DFT results

[PBEsol ΔSCF on r2SCAN+rVV10 geometries] Ru(0001)-(2×2) with 0.25 ML of O in hcp sites, Cl atom (in Cl2Ge; bonded to Ge) of reacted GeCl4 (split into Cl2Ge (on O and Ru) and 2 × Cl (on Ru)), coverage 0.99 × 10¹⁴ cm⁻² (remark: not checked against measurements; other products may be lower): Cl 2p3/2 binding energy shift relative to Cl bonded to Ge in gas-phase GeCl4 (work function of the adsorbate-free surface added) = -2.70 eV
[PBEsol ΔSCF on r2SCAN+rVV10 geometries] Cl-terminated Si(100)-(2×1) (one Cl per dimer atom), Cl atom (bonded to Al; one of 3 alike) of intact adsorbed AlCl3, coverage 0.85 × 10¹⁴ cm⁻² (remark: not checked against measurements): Cl 2p3/2 binding energy shift relative to Cl bonded to Al in gas-phase AlCl3 = -2.30 eV
[r2SCAN ΔSCF on r2SCAN+rVV10 geometries] pristine (0001) facet of α-phase Al2O3, Cl atom (bonded to Al of the surface; Cl-surface Al 2.13 Å) of reacted SiH2Cl2 (split into SiH2 (on O) and 2 × Cl (on Al)), coverage 0.73 × 10¹⁴ cm⁻² (remark: not checked against measurements; other products may be lower): Cl 2p3/2 binding energy shift relative to Cl bonded to Si in gas-phase SiH2Cl2 = -3.63 eV, Cl 2p3/2 binding-energy shift excluding final-state relaxation, relative to Cl bound to Si in gaseous SiH2Cl2 = -2.67 eV, final-state effect on the Cl 2p3/2 core-electron binding energy shift from Cl bonded to Si in gaseous SiH2Cl2 = -0.96 eV
[HSE06 ΔSCF on r2SCAN+rVV10 geometries] a-InGaZnO4 (6.9 OH/nm²), Cl atom (in ClHSi; bonded to Si; accepting an H bond from O) of the adsorbed product of the step O-H* + O-SiHCl2* → (O)2SiHCl* + HCl (earlier: SiHCl3 binds at O-H and loses Cl as HCl), coverage 0.86 × 10¹⁴ cm⁻² (remark: not checked against measurements; one small patch, and a learned potential made the glass; the surface is metastable, as it has a lower form; the product may have lower forms): Cl 2p3/2 binding energy shift relative to Cl bonded to Si in gas-phase SiHCl3 = -2.06 eV
[PBEsol ΔSCF on r2SCAN+rVV10 geometries] bare Mo(110), Cl atom (bonded to Hf, and to 2 Mo of the surface) of intact adsorbed HfCl4, coverage 0.89 per nm² (remark: not checked against measurements): Cl 2p3/2 binding energy shift relative to Cl bonded to Hf in gas-phase HfCl4 (work function of the adsorbate-free surface added) = -1.83 eV
[PBEsol ΔSCF on r2SCAN+rVV10 geometries] dried a-SiO2 slab with a free OH coverage of 1.4 nm⁻² and strained Si exposed at the surface, Cl atom (in BCl2; bonded to B; one of 2 alike) of reacted BCl3 (split into BCl2 (on O) and Cl (on Si)), coverage 0.69 × 10¹⁴ cm⁻² (remark: not checked against measurements; one small patch, and a learned potential made the glass; the surface is metastable, as it has a lower form; other products may be lower): Cl 2p3/2 binding energy shift relative to Cl bonded to B in gas-phase BCl3 = -0.87 eV
[r2SCAN ΔSCF on r2SCAN+rVV10 geometries] pristine NiSi(010) in the Pnma setting with b as the smallest lattice parameter, Cl atom (bonded to Si of the surface; one of 2 alike) of reacted TaCl5 (split into Cl3Ta (on Ni and Si) and 2 × Cl (on Si)), coverage 0.89 × 10¹⁴ cm⁻² (remark: not checked against measurements; the thin slab distorts; the surface is metastable, as it has a lower form; other products may be lower): Cl 2p3/2 XPS chemical shift (work function of the adsorbate-free surface added) from the average of the chemically distinct Cl atoms bonded to Ta in gas-phase TaCl5 = -2.63 eV, initial-state part of the Cl 2p3/2 shift (relative to Cl bonded to Ta in gaseous TaCl5, the mean over its unlike such atoms, after adding the adsorbate-free surface's work function) = -0.64 eV, final-state (screening) part of the Cl 2p3/2 shift (relative to Cl bonded to Ta in gaseous TaCl5, the mean over its unlike such atoms, after adding the adsorbate-free surface's work function) = -1.99 eV
[r2SCAN ΔSCF on r2SCAN+rVV10 geometries] pristine CoSi2(111) terminated by a complete Si–Co–Si triple layer, Cl atom (bonded to B, and to Si of the surface; one of 3 alike) of intact adsorbed BCl3, coverage 0.91 × 10¹⁴ cm⁻² (remark: not checked against measurements; at best metastable, as a reacted form is lower): Cl 2p3/2 binding energy shift relative to Cl bonded to B in gas-phase BCl3 (work function of the adsorbate-free surface added) = -2.21 eV, Cl 2p3/2 initial-state shift vs. B-bound Cl in BCl3(g), adsorbate-free surface work function added = 0.91 eV, electronic relaxation part of the work-function-corrected chlorine 2p3/2 XPS shift vs. Cl attached to B in BCl3 vapour (Φ of the adsorbate-free surface added) = -3.12 eV